Within rSCAN, delta′-dititanium nitride (I41/amd, tetragonal) is found to have an average DOS within approximately ±0.2 eV of the Fermi level of 0.419 states/eV per atom. Within r2SCAN, CsMg4PAs2 (P4/mmm, tetragonal) (3 GPa) is found to have an atomic volume of 24.2 Å^3/atom.